gaseous TaCl2I, name: dichloroiodotantalum; ωB97M-V//ωB97X-D3(BJ); Ta 5d contribution to the orbital occupied by the extra electron at the optimized anion geometry: 83 %; Cl 3p contribution to the orbital occupied by the extra electron at the optimized anion geometry: 12 %; portion of the geometry-optimised anion's extra-electron orbital falling outside the shells occupied in the free atoms: 5 %; rms radius of the anion orbital holding the extra electron after geometry relaxation: 1.5 Å